Computed values

Ag4S2F in Cmcm, No. 63 by DFT (r2SCAN) → wavelength (dip in reflectance) 620 nm, reflectance (dip in reflectance) 14 %
Nd5Si3C in P63/mcm, No. 193 by DFT (r2SCAN) → wavelength (dip in reflectance) 410 nm, reflectance (dip in reflectance) 36 %
NbRhIrZn in I-4m2 by DFT (r2SCAN) → interband ε2 (0.5 eV) 12, interband ε2 (0.75 eV) 15, interband ε2 (1 eV) 16, interband ε2 (1.25 eV) 18, interband ε2 (1.5 eV) 20, interband ε2 (2 eV) 27
Mn2OCl2 in Fddd, No. 70 by r2SCAN+U → formation energy -1.71 eV/atom
ScZr2Ni9 in R-3m, No. 166 by DFT (r2SCAN) → magnetisation 0.045 T, spin polarisation at Fermi level -44 %
Ba(NH3)2S2 in P-1, No. 2 by r2SCAN+rVV10 → electron effective mass 0.61 m_e
KAgHgBr6 in P1 by r2SCAN+rVV10 → electrons per atom (filled shells, Br 4p) 5.4, band centre from the valence band top (filled shells, Br 4p) -2.00 eV
zinc orthosilicate-III in Pnma, No. 62 by DFT (r2SCAN) → electron density of states mass 0.38 m_e, effective density of conduction states at 300 K 5.9e+18 per cm³, distance to the next conduction band 1.62 eV, hole mass 2.1 m_e, hole density of states mass 2.3 m_e, effective density of valence states at 300 K 8.7e+19 per cm³
NiFe2I6Br2 in P-3, No. 147 by r2SCAN+U+rVV10 → electron mass (in the ab plane) 4.0 m_e, electron mass (along c) 6.0 m_e
NiP2O7 in C2, No. 5 by r2SCAN+U → volume 11.7 Å³/atom
K2TlIrBr6 in R-3, No. 148 by r2SCAN+rVV10 → distance to the next valence band 0.06 eV
CoCuGe in P4/nmm, No. 129 by DFT (r2SCAN) → interband ε2 (3 eV) 11, interband ε2 (5 eV) 7.8
Na3Ga(HPO4)(PO4)(OH) in C2/m by hybrid DFT (HSE06) → computed least direct gap 6.11 eV, computed band gap with spin-orbit coupling 6.09 eV
C12H19NOZn in P-1, No. 2 by hybrid DFT (HSE06) → computed least direct gap 3.58 eV, computed band gap with spin-orbit coupling 3.53 eV
K4Co(PO4)2 in C2/m, No. 12 by r2SCAN+U shifted to the HSE06 gap → refractive index at 589 nm (along b) 1.60, refractive index at 589 nm (at 41° from a) 1.61, refractive index at 589 nm (at 36° from c) 1.64
Ba2Pt4SnSb3 in P-4m2, No. 115 by DFT (r2SCAN) → absorption of a small sphere in water (400 to 700 nm) 24 μm²/μm³, absorption of a small sphere in water (700 to 1350 nm) 7.8 μm²/μm³
AgMg5O6 in C2/m by r2SCAN shifted to the HSE06 gap → refractive index at long wavelengths 2.01, electronic permittivity 4.04, refractive index at 589 nm 2.59, birefringence at long wavelengths 0.381, birefringence at 589 nm 1.374, onset of direct absorption at 1 per μm 2.17 eV
Sr3Mn2O6 in I4/mmm, No. 139 by r2SCAN+U → electron density of states mass 2.5 m_e, effective density of conduction states at 300 K 9.7e+19 per cm³, distance to the next conduction band of its spin 0.02 eV, hole mass 3.6 m_e, hole density of states mass 12 m_e, effective density of valence states at 300 K 1.1e+21 per cm³
CaYPd2 in Fm-3m, No. 225 by DFT (r2SCAN) (remark: metallic, and in good metals electrons carry most of the heat) → bulk over shear modulus 2.58, longitudinal sound speed 4.25 km/s, transverse sound speed 2.15 km/s, mean sound speed 2.41 km/s, Debye temperature 258 K, minimum lattice thermal conductivity 0.62 W/(m K)
C8H16Cl2O2Pt in C2/c, No. 15 by r2SCAN+rVV10 → hole mass (at 3° from a) 12 m_e, hole mass (along b) 34 m_e
HfAl2 in Fd-3m, No. 227 by DFT (r2SCAN) → formation energy -0.51 eV/atom
DySnF7 in P21, No. 4 by DFT (r2SCAN) (remark: 4f levels left out) → computed band gap 6.01 eV
ScFe2NiC in P4/mmm, No. 123 by DFT (r2SCAN) → log moment slope with log volume 1.35, hydrostatic bulk modulus 155 GPa
PdCu3Au7 in P3m1, No. 156 by DFT (r2SCAN) → electrons per atom (filled shells, Pd 4d) 9.5, band centre from the Fermi level (filled shells, Pd 4d) -2.47 eV, electrons per atom (filled shells, Cu 3d) 9.8, band centre from the Fermi level (filled shells, Cu 3d) -2.26 eV, electrons per atom (filled shells, Au 5d) 9.8, band centre from the Fermi level (filled shells, Au 5d) -4.40 eV